First-principles data

* HfN [Fm-3m], dissolved Li, rich limits set by the pure elements or spontaneous vacancies, ignoring other compounds: optB86b-vdW on r2SCAN geometries (remark: the same calculation in r2SCAN missed its lab check) equilibrium activation energy of diffusion by Hf vacancies, from its most stable site (Hf-rich) 5.33 eV, equilibrium activation energy of diffusion by Hf vacancies, from its most stable site (N-rich) 3.67 eV